[r2SCAN+rVV10] tetragonal PbTiO3 (P4mm): incompressibility = 90 GPa [measured: bulk modulus 82.4 GPa (tetragonal perovskite, Birch-Murnaghan fit, K0' assumed 4.0, X-ray diffraction compression)]
[r2SCAN+rVV10] olivine-type Cd2GeO4 (Pnma): electron DOS mass = 0.26 m_e, valence-band DOS effective mass = 4.10 m_e, minimum interband spacing to the next-higher band over near-edge electron states = 1.82 eV, electron effective mass in the lightest direction = 0.25 m_e, electron effective mass in the heaviest direction = 0.28 m_e, absolute CBM offset between spin channels = 0.00 eV [measured: Cd2GeO4 (amorphous): electron mass 0.33 m_e]